Calculated properties

r²SCAN run on Cd3Zn3S2Te4 in P3m1, +3.38% shear strain between [1-100] and [0001] finished: strain energy per atom = 1.523 meV/atom, shearing stress = 0.506 GPa
optB88-vdW run on orthorhombic perovskite potassium niobate, -0.8% biaxial strain in the (010) plane finished: strain energy per atom = 1.791 meV/atom, half-trace of the in-plane stress tensor (compression negative) = -2.664 GPa
PET-OMat-S (machine-learned potential) run on Ba2Te2SeS in P1, +2.4% biaxial strain in the (001) plane finished: strain energy per atom = 5.429 meV/atom, half-trace of the in-plane stress tensor (compression negative) = 0.944 GPa
r²SCAN run on Rb2AuCuSe2 in C2/m, No. 12, +2% uniaxial strain along [001] finished: strain energy per atom = 1.557 meV/atom, applied uniaxial stress (σ > 0 for tension) = 0.701 GPa
LCBOP (force field) run on diamond (carbon), +2.4% uniaxial strain along [111] finished: strain energy per atom = 11.83 meV/atom, applied uniaxial stress (σ > 0 for tension) = 27.90 GPa
WC run on TaNO in C2/m, -1.5% uniaxial strain along [001] finished: strain energy per atom = 2.626 meV/atom, applied uniaxial stress (σ > 0 for tension) = -4.128 GPa
PBEsol run on Ag3TaSSe3 in R3m, -0.75% biaxial strain in the (0001) plane finished: strain energy per atom = 0.373 meV/atom, half-trace of the in-plane stress tensor (compression negative) = -0.259 GPa
PET-OMAD-S (machine-learned potential) run on half-Heusler TiCoSb in F-43m, -2% uniaxial strain along [110] finished: strain energy per atom = 3.725 meV/atom, applied uniaxial stress (σ > 0 for tension) = -3.649 GPa
PBEsol run on Ca3PbF8 in Pm-3m, No. 221, +1.6% biaxial strain in the (001) plane finished: strain energy per atom = 3.627 meV/atom, half-trace of the in-plane stress tensor (compression negative) = 2.508 GPa
PET-OMAD-S (machine-learned potential) run on In2Ga3As4Sb in R3m, -1% biaxial strain in the (0001) plane finished: strain energy per atom = 1.687 meV/atom, half-trace of the in-plane stress tensor (compression negative) = -1.079 GPa
PET-OMat-S (machine-learned potential) run on B4PAs2Sb in Pmm2, No. 25, -0.5% biaxial strain in the (100) plane finished: strain energy per atom = 0.736 meV/atom, half-trace of the in-plane stress tensor (compression negative) = -1.612 GPa
LDA run on SnPbGe2Si8 in P1, +1.2% biaxial strain in the (010) plane finished: strain energy per atom = 3.339 meV/atom, half-trace of the in-plane stress tensor (compression negative) = 1.991 GPa